{"formula": "Al₅W", "sg": "P-1", "case": "neutral W vacancy (VW), calculated in a cell of 36 atoms", "xc": "v2-sregTM", "electronic density of states near the Fermi level (within about 0.4 eV) [states/eV per atom]": 0.296}